Computed values

hybrid DFT (HSE06) predicts that Al on Si's site with added H near the interface of nitrided SiO2 on the polar faces of 4H-SiC (3.1 Å into the 4H-SiC from interface 1, the Si face, (0001), of 4H-SiC against nitrided SiO2) (remark: one site in one model; not checked against measurements) has a binding energy (positive if bound) relative to interstitial H 4.9 Å into the 4H-SiC (Fermi level at the VBM of 4H-SiC) of 1.56 eV, a binding energy (positive if bound) relative to interstitial H 4.9 Å into the 4H-SiC (Fermi level at mid-gap of 4H-SiC) of 1.76 eV and a binding energy (positive if bound) relative to interstitial H 4.9 Å into the 4H-SiC (Fermi level at the CBM of 4H-SiC) of -0.94 eV.